Computed values

When the etch step (*Si)GeF3 + HF(g) + H2O(g) → *SiH + GeF4(g) + H2O(g) (HF breaking the last Ge-Si back bond, with H2O as the proton's relay; once the site has reacted with 2 HF) on H-terminated Si0.5Ge0.5(100)-(2×1) with one H per dimer atom (Ge site with initial Ge-F bond lengths of 1.73, 1.75 and 1.75 Å and Ge-Si of 2.39 Å, cleavage of the 2.39 Å bond, 1.22 nm² surface cell) is calculated with r2SCAN+rVV10 (remark: one random arrangement of the alloy), the Ge-F distance at the transition state (a bond that the reaction forms) is 1.83 Å, the O-H distance at the transition state (a bond that the reaction forms) is 1.00 Å, the Si-H distance at the transition state (a bond that the reaction forms) is 1.91 Å, the fluorine–hydrogen separation in the transition state for the bond that breaks is 1.61 Å, the oxygen–hydrogen separation in the transition state for the bond that breaks is 1.28 Å and the germanium–silicon separation in the transition state for the bond that breaks is 2.99 Å.